Simulation summary

Ti2GeO6 (C2) by PBE (remark: doubtful) -> hole mass (harmonic mean over directions) 2.696 m_e
Y2Al5N7 (R-3m), using the Y2Sc5N7 cell parameters by LDA -> hole mass (harmonic mean over directions) 0.386 m_e